| compound | case | method | remark | minimum internuclear distance at a collision energy of 1000 eV [angstrom] | minimum internuclear distance at a collision energy of 3000 eV [angstrom] |
|---|---|---|---|---|---|
| an isolated pair of neutral Ar and V atoms | lowest electronic state found, head-on collision, by centre-of-mass energy | scalar-relativistic LDA | not checked against measurements | 0.4744 | 0.3135 |